| Compound | Space group | Case | Theory | Remark | Result |
|---|---|---|---|---|---|
| InB3P2As2 | Amm2, No. 38 | - | r²SCAN+SOC | - | electronic DOS in a window of about ±0.4 eV centered on the Fermi energy 0.037 states/eV per atom |
| MnPd3Au2Ni6 | Pmm2, No. 25 | - | DFT-PBEsol | doubtful | total magnetic moment per atom 0.64 μ_B/atom |
| Sr2CaAu | Pnma | (010) surface, 10.3 Å film | DFT (r2SCAN) | - | electronic DOS in a window of about ±0.2 eV centered on the Fermi energy 0.875 states/eV per atom |
| Sc8As3Se4 | C2/m | - | HSEsol | - | electronic DOS in a window of about ±0.4 eV centered on the Fermi energy 0.368 states/eV per atom |
| LaAuO | P4/nmm, No. 129 | - | DFT (LDA) | - | computed direct gap Eg,dir 0.663 eV |
| TaNi5 | C2/m, No. 12 | (110) face, slab thickness = 12.8 Å | hybrid DFT (HSE06) | doubtful: it includes the strain energy of another functional's geometry | surface energy σ 2.57 J m⁻² |
| K2FeO6I | Fm-3m | neutral Fe vacancy, 40-atom cell | r²SCAN+rVV10 | not the ground state; doubtful | computed largest eigenvalue gap in the neighborhood of the Fermi level 0.683 eV |
| YAgS2 | P-421m, No. 113 | (001) face, slab thickness = 16.3 Å | hybrid DFT (HSE06) | - | surface energy σ 0.57 J m⁻² |